| formula | space group | method | remark | ΔE_mix vs. P2/m TiWPt2Si4 and P2/m TiWCo2Si4 [meV atom⁻¹] |
|---|---|---|---|---|
| Ti2W2CoPt3Si8 | C2/m | r2SCAN | doubtful: the cell and its end members may not have kept one structure | -1.401 |
| Ti2W2Co3PtSi8 | C2/m | PBEsol | doubtful: the cell and its end members may not have kept one structure | 7.565 |
| TiWCoPtSi4 | Cm | r2SCAN | doubtful: the cell and its end members may not have kept one structure | 18.63 |